crystal	space group	case	theory	remark	result
CsSrTlCl6	P312	-	r2SCAN	without LO-TO splitting	highest phonon wavenumber at q = 0 (without LO–TO splitting) 240 1/cm
Al3N2P	P3m1	-	r2SCAN	-	electronic density of states near the Fermi level (within about 0.2 eV) 0.083 states/eV per atom
Ga4As2BiP	I-4	+1.6% biaxial strain in the (110) plane	HSE06	-	computed bandgap energy 0.41 eV
TiGeO4	Cmmm	-	r2SCAN+D3(BJ)-ATM	-	average electronic part of the relative permittivity 5.367; n_avg (long-wavelength limit, mean over directions) 2.317